Simulation summary

Within r2SCAN+D3(BJ), Pb3CGe2 (space group P-4m2) is found to have a density of states within about 0.4 eV of the Fermi level of 0.233 states/eV per atom.